crystal & space group & theory & result \\
\hline
CoPd$_{2}$Se$_{4}$ & Imma, orthorhombic & DFT (r2SCAN) & ε$_{2}$ at 3 eV excluding the intraband (Drude) term 12; ε$_{2}$ at 5 eV excluding the intraband (Drude) term 3.9 \\
Ba$_{2}$AgGa$_{4}$Ge$_{3}$ & P-4m2, tetragonal & DFT (r2SCAN) & ε$_{2}$ at 3 eV excluding the intraband (Drude) term 17; ε$_{2}$ at 5 eV excluding the intraband (Drude) term 6.0 \\
Sm$_{3}$Ir$_{2}$Si$_{2}$ & Cmcm, orthorhombic & DFT (r2SCAN) & ε$_{2}$ at 0.5 eV excluding the intraband (Drude) term 35; ε$_{2}$ at 0.75 eV excluding the intraband (Drude) term 39; ε$_{2}$ at 1 eV excluding the intraband (Drude) term 27; ε$_{2}$ at 1.25 eV excluding the intraband (Drude) term 26; ε$_{2}$ at 1.5 eV excluding the intraband (Drude) term 24; ε$_{2}$ at 2 eV excluding the intraband (Drude) term 17 \\
Tl$_{2}$Sn$_{2}$Se$_{3}$ & C2/m, monoclinic & r2SCAN+rVV10 & ε$_{2}$ at 3 eV excluding the intraband (Drude) term 20; ε$_{2}$ at 5 eV excluding the intraband (Drude) term 6.0 \\
VCrSi4 & C2/m & DFT (r2SCAN) & ε$_{2}$ at 3 eV excluding the intraband (Drude) term 17; ε$_{2}$ at 5 eV excluding the intraband (Drude) term 32 \\
Sc$_{2}$CoGe$_{3}$ & Cm, monoclinic & DFT (r2SCAN) & ε$_{2}$ at 0.5 eV excluding the intraband (Drude) term 72; ε$_{2}$ at 0.75 eV excluding the intraband (Drude) term 48; ε$_{2}$ at 1 eV excluding the intraband (Drude) term 38; ε$_{2}$ at 1.25 eV excluding the intraband (Drude) term 30; ε$_{2}$ at 1.5 eV excluding the intraband (Drude) term 30; ε$_{2}$ at 2 eV excluding the intraband (Drude) term 24 \\
YAu2Zn3 & C2/m & DFT (r2SCAN) & ε$_{2}$ at 3 eV excluding the intraband (Drude) term 12; ε$_{2}$ at 5 eV excluding the intraband (Drude) term 6.4 \\
SrZrTe$_{4}$ & Cmcm, orthorhombic & r2SCAN+rVV10 & ε$_{2}$ at 0.5 eV excluding the intraband (Drude) term 18; ε$_{2}$ at 0.75 eV excluding the intraband (Drude) term 12; ε$_{2}$ at 1 eV excluding the intraband (Drude) term 9.3; ε$_{2}$ at 1.25 eV excluding the intraband (Drude) term 7.8; ε$_{2}$ at 1.5 eV excluding the intraband (Drude) term 9.2; ε$_{2}$ at 2 eV excluding the intraband (Drude) term 8.6 \\
Mg$_{4}$Au$_{3}$Zn & P4/mmm, tetragonal & DFT (r2SCAN) & ε$_{2}$ at 3 eV excluding the intraband (Drude) term 2.8; ε$_{2}$ at 5 eV excluding the intraband (Drude) term 2.8 \\
Ba$_{3}$YMg$_{4}$ & P4/mmm, tetragonal & DFT (r2SCAN) & ε$_{2}$ at 3 eV excluding the intraband (Drude) term 7.5; ε$_{2}$ at 5 eV excluding the intraband (Drude) term 2.7 \\
Hf$_{4}$AuC$_{2}$N & R-3m, rhombohedral & DFT (r2SCAN) & ε$_{2}$ at 3 eV excluding the intraband (Drude) term 8.6; ε$_{2}$ at 5 eV excluding the intraband (Drude) term 7.8 \\
Hf3Zn2Al4 & C2/m & DFT (r2SCAN) & ε$_{2}$ at 3 eV excluding the intraband (Drude) term 20; ε$_{2}$ at 5 eV excluding the intraband (Drude) term 12 \\
ZrCoAl & P-62m, hexagonal & DFT (r2SCAN) & ε$_{2}$ at 3 eV excluding the intraband (Drude) term 19; ε$_{2}$ at 5 eV excluding the intraband (Drude) term 7.7 \\
CaLaIn$_{2}$ & P4/mmm, tetragonal & DFT (r2SCAN) & ε$_{2}$ at 3 eV excluding the intraband (Drude) term 8.3; ε$_{2}$ at 5 eV excluding the intraband (Drude) term 4.6 \\
Sr$_{2}$Pd$_{3}$Au$_{4}$ & Fmmm, orthorhombic & DFT (r2SCAN) & ε$_{2}$ at 3 eV excluding the intraband (Drude) term 8.2; ε$_{2}$ at 5 eV excluding the intraband (Drude) term 5.5 \\
Cu$_{2}$GaSnTe$_{4}$ & I-42m, tetragonal & r2SCAN+rVV10 & ε$_{2}$ at 3 eV excluding the intraband (Drude) term 11; ε$_{2}$ at 5 eV excluding the intraband (Drude) term 7.8 \\